| crystal | theory | remark | bulk static εr of the film material along the surface normal | bulk-crystal electronic permittivity of the film material in the film's out-of-plane direction |
|---|---|---|---|---|
| MgF2 (100)/Ta (100) | r2SCAN+rVV10 | this method missed its lab check | 5.29 | 1.96 |
| P63/mmc BN(0001) on Pm-3m RuAl(111) | r2SCAN+rVV10 | this method missed its lab check | 3.34 | 2.77 |
| YAlO3 (001)/IrO2 (100) | r2SCAN+rVV10 | this method missed its lab check | 17.1 | 3.94 |
| cubic HfO2 (110) (distorted by relaxation)/WSi2 (101) | r2SCAN+rVV10 | this method missed its lab check | 31.9 | 4.93 |
| P4/nmm LaOBr(001) on Fm-3m Ag(100) | r2SCAN+rVV10 | this method missed its lab check | 11.1 | 4.27 |
| trigonal La2O3 (0001)/Nb (111) | r2SCAN+rVV10 | this method missed its lab check | 24.9 | 4.42 |
| P63mc AlN(10-10) on Fm-3m Cu(100) | r2SCAN+rVV10 | this method missed its lab check | 7.74 | 4.19 |
| monoclinic HfZrO4 (001)/Ni (100) | r2SCAN+rVV10 | this method missed its lab check | 19.9 | 4.82 |
| YScO3 (100)/NiSi2 (110) | r2SCAN+rVV10 | this method missed its lab check | 20.6 | 4.44 |
| Pnma SrZrO3(010) on Fm-3m Al(100) | r2SCAN+rVV10 | this method missed its lab check | 36.0 | 4.25 |
| LaOF (001)/cubic TaN (100) | r2SCAN+rVV10 | this method missed its lab check | 10.7 | 3.15 |
| Ta2O5 (100)/Rh (111) | r2SCAN+rVV10 | this method missed its lab check | 28.0 | 5.12 |